Compound	Case	Functional	Remark	Result
a single Mn adatom on bare Si(100), with buckled dimers (p(2×2))	-	r²SCAN+rVV10	the adatom is metastable, as it's lower once it enters or rearranges the surface; functionals disagree on its spin	distance to the nearest Si atom (at its lowest site) 2.47 Å; height above the clean surface's outermost atom (at its lowest site) 0.85 Å; Bader charge (at its lowest site) 0.73 e; magnitude of its Hirshfeld spin moment (at its lowest site) 4.16 μB
perovskite SrTiO3 with 4 Pb for Sr in 8 formula units	one quasi-random cell, stress-free, space group P42mc	GGA-PBEsol	not checked against measurements	lowest zone-center optical phonon (40-atom cell, no LO-TO splitting) 53 cm-1; highest zone-center optical phonon (40-atom cell, no LO-TO splitting) 814 cm-1
a free-standing (001) film of 6 cation layers cut from tetragonal (P42/nmc) HfO2	indexed on a 3.6 × 3.6 × 5.2 Å cell, with 2 × (O added as a peroxide) on each face per 25 Å² cell	r²SCAN+rVV10	not checked against measurements; the bare film is only metastable; it may have no barrier to the lower form; only metastable	energy change from the bare film (per O added as a peroxide, taking up O2, negative if favorable) 0.283 eV; change in ionisation energy from the bare film (from the bulk band edge, mean of both faces) 0.33 eV
Ti_5 on clean RuAl(110)	unreacted with the surface	RPBE	the same calculation in r2SCAN+rVV10 missed its lab check	energy of the heaped or upright form less the flat-lying form 2.35 eV
free-standing (111) slab of polar orthorhombic (Pca21) HfO2 with 6 cation layers	polar axis c, with 1 × (OH⁻ added on the positive face and H⁺ added on the negative face), doped with 1 La for Hf and 1 interstitial H per 45 Å² cell, dopants in the outermost cation layer at the polarization's negative face	PBEsol on r²SCAN+rVV10 geometries	not checked against measurements	solution energy (taking up hexagonal La2O3 and H2O and giving off monoclinic HfO2) -1.702 eV per La
amorphous In-Ga-Zn-O (In:Ga:Zn = 1:3:6)	H atom (neighbours Ga at 1.62 Å (which has 3 O), Zn at 1.77 Å (3 O); nearest O at 2.66 and 2.70 Å) at an O vacancy holding one H (charge +1; as H on metal; the missing O was bonded to 1 Ga and 3 Zn; nearest metals Ga at 1.7 Å, Zn at 2.0 Å, Zn at 2.1 Å, Zn at 2.6 Å and Zn at 3.4 Å)	LAK on r²SCAN geometries	such values missed their lab check, which had only other elements; a learned potential made the glass	quadrupole coupling C_Q of ²H 0.074 MHz; field-gradient asymmetry η 0.33
isolated h-BN monolayer	one impact of a neutral 15 eV Ar atom, incident along the normal, aimed at a point 0.1 Å from the middle of the widest gap between the top atoms, on a line that passes 1.35 Å from N at the top and 1.38 Å from B at the top, slab at 0 K	r²SCAN molecular dynamics	not checked against measurements; one trajectory, not a mean	kinetic energy of the reflected Ar 1.24 eV; share of its energy that the reflected Ar keeps 8.3 %; exit angle of the reflected Ar (from the normal) 4 degrees; scattering angle of the reflected Ar (from its incident direction) 176 degrees
amorphous In-Zn oxide (In:Zn = 2:1)	O atom (bonded to 3 In and 1 Zn; 2.27 Å from the defect) at an O vacancy holding one H (charge -1; as H on metal; the missing O was bonded to 3 In and 1 Zn; nearest metals In at 1.9 Å, In at 2.1 Å, In at 2.6 Å, Zn at 2.7 Å and In at 2.9 Å)	r²SCAN	such values missed their lab check; a learned potential made the glass; it may ionize in a larger cell; metals trap two of the electrons, and in HSE06 such forms are almost never as stable as charge +1	quadrupole coupling C_Q of ¹⁷O -3.92 MHz; field-gradient asymmetry η 0.50